Computed values

With r2SCAN+rVV10, we obtain for Cd3Ta6O11 [P-3m1] a density of 10.35 g/cm³, an energy above competing phases of 231 meV/atom and a cohesive energy of 6.46 eV/atom.

Calculations on half-Heusler titanium nickel tin with r2SCAN+rVV10 yield a density of 7.34 g/cm³, an energy above competing phases of -135 meV/atom and a cohesive energy of 5.03 eV/atom. In experiments on it, the density is 7.14 g/cm³ (AgAsMg type, powder, X-ray density).

Calculations on tetragonal Cd4BeTe5 [I-4] with r2SCAN+rVV10 yield a density of 5.74 g/cm³, an energy above competing phases of 11 meV/atom and a cohesive energy of 2.65 eV/atom.

With r²SCAN, we obtain for CeTe [Fm-3m] a density of 6.64 g/cm³ and a cohesive energy of 4.84 eV/atom.

Calculations on tetragonal Cd3BeS4 [I-42m] with r²SCAN yield a density of 4.47 g/cm³, an energy above competing phases of 32 meV/atom and a cohesive energy of 3.23 eV/atom.

Calculations on tetragonal Zr3Te2 [I4/mmm] with vdW-DF-cx yield a density of 7.18 g/cm³, an energy above competing phases of 65 meV/atom and a states at Fermi level of 0.57 per eV per atom.

Calculations on tetragonal SrBe2N2 [I4/mcm] with r²SCAN yield a density of 3.75 g/cm³, an energy above competing phases of -122 meV/atom and a cohesive energy of 5.02 eV/atom.

Calculations on orthorhombic BiSc5Se4 [Immm] with r2SCAN+rVV10 yield a density of 5.79 g/cm³, an energy above competing phases of 60 meV/atom, a cohesive energy of 5.03 eV/atom and a states at Fermi level of 0.57 per eV per atom.

Calculations on tetragonal MnCoSi4 [I4/m] with r²SCAN yield a density of 4.91 g/cm³, an energy above competing phases of 193 meV/atom, a cohesive energy of 4.56 eV/atom and a states at Fermi level of 0.26 per eV per atom.

Calculations on Sr2NiIr2 [Immm] with r²SCAN yield a density of 9.41 g/cm³, an energy above competing phases of 30 meV/atom, a cohesive energy of 4.76 eV/atom and a states at Fermi level of 0.43 per eV per atom.

With r²SCAN, we obtain for hardystonite (Ca2ZnSi2O7) a density of 3.42 g/cm³, an energy above competing phases of 8 meV/atom and a cohesive energy of 5.88 eV/atom. Experiment gives it a density of 3.4 g/cm³ (hardystonite).

Calculations on cubic Sc3MgO [Pm-3m] with r²SCAN yield a density of 3.24 g/cm³, an energy above competing phases of -21 meV/atom, a cohesive energy of 4.65 eV/atom and a states at Fermi level of 0.52 per eV per atom.

Calculations on orthorhombic Sr2ZnSi3 [Fmmm] with r²SCAN yield a density of 3.89 g/cm³, an energy above competing phases of -12 meV/atom, a cohesive energy of 3.68 eV/atom and a states at Fermi level of 0.39 per eV per atom.

With r²SCAN, we obtain for tetragonal Zr6Sn2O [P4/mnc] a density of 7.36 g/cm³, an energy above competing phases of 120 meV/atom, a cohesive energy of 5.76 eV/atom and a states at Fermi level of 0.54 per eV per atom.

With r²SCAN, we obtain for orthorhombic Zr3SbN [Cmcm] a density of 7.46 g/cm³, an energy above competing phases of 5 meV/atom, a cohesive energy of 6.10 eV/atom and a states at Fermi level of 0.40 per eV per atom.

Calculations on Mg3FeSi2O8 [Pmc21] with r2SCAN+U yield a density of 3.53 g/cm³ and an energy above competing phases of 1 meV/atom.

With r²SCAN, we obtain for rhombohedral Hf2PSe2 [R-3m] a density of 8.03 g/cm³, an energy above competing phases of 16 meV/atom, a cohesive energy of 5.76 eV/atom and a states at Fermi level of 0.25 per eV per atom.

Calculations on BaZnAsF [P4/nmm] with r²SCAN yield a density of 5.69 g/cm³ and an energy above competing phases of -24 meV/atom.

With r2SCAN+rVV10, we obtain for tetragonal Hg3BeS4 [I-42m] a density of 6.94 g/cm³, an energy above competing phases of 53 meV/atom and a cohesive energy of 2.72 eV/atom.

Calculations on tetragonal Sr2ZnIrO6 [I4/m] with r²SCAN yield a density of 7.10 g/cm³, an energy above competing phases of -28 meV/atom and a cohesive energy of 4.91 eV/atom.

Calculations on PtCrSbO6 [P42nm] with r2SCAN+U yield a density of 7.91 g/cm³ and an energy above competing phases of 0 meV/atom.

With r2SCAN+rVV10, we obtain for orthorhombic ZnBe2Te3 [Imm2] a density of 5.34 g/cm³, an energy above competing phases of 9 meV/atom and a cohesive energy of 3.30 eV/atom.

With r²SCAN, we obtain for monoclinic potassium tetrachromate (K2Cr4O13) [Pc] a density of 2.73 g/cm³, an energy above competing phases of 22 meV/atom and a cohesive energy of 4.64 eV/atom. When it is measured, the density is 2.66 g/cm³ (X-ray density, X-ray diffraction).

Calculations on cubic zirconium dodecaboride (ZrB12) [Fm-3m] with r²SCAN yield a density of 3.63 g/cm³, an energy above competing phases of 17 meV/atom, a cohesive energy of 6.38 eV/atom and a states at Fermi level of 0.10 per eV per atom. In the lab, ZrB12 (Fm-3m) shows a density of 3.63 g/cm³ (cubic, from X-rays).

With r²SCAN, we obtain for monoclinic Fe3Co7 [C2/m] a density of 8.59 g/cm³, an energy above competing phases of 16 meV/atom, a cohesive energy of 4.81 eV/atom and a states at Fermi level of 0.70 per eV per atom.

With r²SCAN, we obtain for AgInGeSe4 [I-4] a density of 5.43 g/cm³, an energy above competing phases of -10 meV/atom and a cohesive energy of 3.20 eV/atom.

With r²SCAN, we obtain for InGa3Te4 [P63mc] a density of 5.22 g/cm³, an energy above competing phases of 18 meV/atom and a cohesive energy of 2.94 eV/atom.

Calculations on orthorhombic BaGa2B2O7 [Cmcm] with r²SCAN yield a density of 4.59 g/cm³, an energy above competing phases of -7 meV/atom and a cohesive energy of 5.90 eV/atom.

With r²SCAN, we obtain for tetragonal Ta3Co5B2 [P4/mbm] a density of 12.40 g/cm³, an energy above competing phases of 39 meV/atom, a cohesive energy of 6.36 eV/atom and a states at Fermi level of 0.26 per eV per atom.

With r²SCAN, we obtain for kesterite Cu2BeSnSe4 a density of 5.50 g/cm³, an energy above competing phases of 18 meV/atom and a cohesive energy of 3.60 eV/atom.

With r²SCAN, we obtain for rhombohedral Li5CuAl2 [R-3m] a density of 2.07 g/cm³, a cohesive energy of 2.52 eV/atom and a states at Fermi level of 0.258 per eV per atom.

With r²SCAN, we obtain for Ti2NbC [C2/m] a density of 5.83 g/cm³, an energy above competing phases of 80 meV/atom, a cohesive energy of 6.34 eV/atom and a states at Fermi level of 0.82 per eV per atom.